Crystal & Space group & Functional & Interband part of Im ε(ω) at a photon energy of 3 eV & Interband part of Im ε(ω) at a photon energy of 5 eV \\
\hline
Ca$_3$Cu$_7$Ge$_4$ & Imm2, #44 & DFT-r2SCAN & 12 & 6.8 \\
Ni$_3$Ge & P6$_3$/mmc, #194 & DFT-r2SCAN & 7.9 & 9.9 \\